GGA-PBEsol run on NaLa2TaS2O4 (space group No. 1) finished: enthalpy of formation = -2.63 eV per atom
r2SCAN+SOC run on Sr-Pd-Cd compound SrPdCd4 (space group No. 187) finished: enthalpy of formation = -0.36 eV per atom
r²SCAN run on cadmium tin telluride CdSn4Te5 (space group No. 139) finished: enthalpy of formation = -0.29 eV per atom
r²SCAN run on Ti-Pt-Al compound TiPt4Al (space group No. 65) finished: enthalpy of formation = -0.87 eV per atom